DFT results

1. CuInSe2:Li ([Li] = 10^18 cm⁻³, growth temperature 600 °C, anion share 1, Cu share 0.8): VASP (PBEsol) (remark: a lower limit) log10 of the solubility limit in cm⁻³ 21.50
2. CuGaSe2:Li ([Li] = 10^18.8 cm⁻³, growth temperature 650 °C, anion share 1, Cu share 0.75): VASP (PBEsol) (remark: a lower limit) log10 of the solubility limit in cm⁻³ 21.50
3. ZnTe, doped with 10^20.47 cm⁻³ As, grown at 1000 °C with anion share 0.22 and 10^0 bar of hydrogen, annealed at 450 °C: HSE (33% exact exchange) defect and phase energies in mass action log10 of the solubility limit in cm⁻³ 19.82, supersaturation Δμ 0.245 eV
4. Cu2O containing 10^15 Li atoms/cm³, grown at 1100 °C and anion richness 1 (0 = anion-poor, 1 = anion-rich): HSE06 defect energies in mass-action equilibrium (remark: a lower limit) log10 of the solubility limit in cm⁻³ 21.50
5. GaSe containing 10^17.3 Cd atoms/cm³, grown at 800 °C and anion richness 1 (0 = anion-poor, 1 = anion-rich): HSE06 defect and phase energies in mass action log10 of the solubility limit in cm⁻³ 16.98, supersaturation Δμ 0.125 eV
6. crystal of CuBr with lithium doping of 10^19.4 per cm³, thermally annealed at 200 °C following 212 °C growth at anion share 1 under hydrogen at 10^−3 bar: HSE (33% exact exchange) defect energies in mass action (remark: hydrogen from H2 or its compound with the anion, whichever gives it the lower chemical potential; a lower limit) log10 of the solubility limit in cm⁻³ 21.50
7. CuAlS2:Zn ([Zn] = 10^18.5 cm⁻³, growth temperature 600 °C, anion share 0.7, Cu share 1): our DFT code (r²SCAN) log10 of the solubility limit in cm⁻³ 20.73, supersaturation Δμ -0.600 eV